rev-vdW-DF2 run on adsorbed cyclo-CH2CH2CH2CHCH on the Si-terminated (210) surface of HfSi (indexed with b < c < a) (remark: this method missed its lab check) finished: adsorption energy (negative if bound) = -0.96 eV, formation energy (against CH4(g) and H2(g)) = 3.85 eV
optB88-vdW//rev-vdW-DF2 run on CO adsorbed on Rh(111) precovered with 3.0 Cl per nm², 1.01 nm² cell (remark: the same calculation in rev-vdW-DF2 missed its lab check on clean surfaces) finished: adsorption energy (negative if bound) = -2.00 eV, change in adsorption energy from the clean surface (positive if weaker) = 0.01 eV
optB88-vdW//rev-vdW-DF2 run on SiBr2 on Si-terminated Mo3Si(110) (remark: the same calculation in rev-vdW-DF2 missed its lab check; some starts fell apart, so it may be short-lived) finished: adsorption energy (negative if bound) = -2.47 eV, formation energy (against HBr(g), SiH4(g) and H2(g)) = -2.74 eV
RPBE//rev-vdW-DF2 run on atomic F adsorbed on Mo(321) precovered with 7.2 F per nm², 1.11 nm² cell (remark: the same calculation in rev-vdW-DF2 missed its lab check on clean surfaces) finished: adsorption energy (negative if bound) = -4.57 eV, change in adsorption energy from the clean surface (positive if weaker) = 0.79 eV